DFT results

SnGa3Pt2Ca2 (Cm, #8) by DFT (r2SCAN) → Ca 3d projected DOS at the Fermi level (states/eV per Ca atom) 0.28, Pt 5d projected DOS at the Fermi level (states/eV per Pt atom) 0.18, Ga 4s projected DOS at the Fermi level (states/eV per Ga atom) 0.048, Ga 4p projected DOS at the Fermi level (states/eV per Ga atom) 0.32, Sn 5s projected DOS at the Fermi level (states/eV per Sn atom) 0.037, Sn 5p projected DOS at the Fermi level (states/eV per Sn atom) 0.32
Ag3SrGe (I4mm, #107) by DFT (r2SCAN) → Sr 4d projected DOS at the Fermi level (states/eV per Sr atom) 0.49, Ag 4d projected DOS at the Fermi level (states/eV per Ag atom) 0.060, Ge 4s projected DOS at the Fermi level (states/eV per Ge atom) 0.075, Ge 4p projected DOS at the Fermi level (states/eV per Ge atom) 0.64
InPt2Ti2Sb (I-42d, #122) by hybrid DFT (HSE06) → calculated bandgap energy 1.28 eV
Ra2TeS (R-3m, #166) by r²SCAN+rVV10 → me* (DOS) 1.1 m₀, effective conduction band density of states (300 K) 2.7e+19 per cm³, energy offset of the second conduction band from the first 2.40 eV, effective mass of a hole (m*h) 1.0 m₀, hole DOS effective mass 1.9 m₀, Nv at 300 K 6.4e+19 per cm³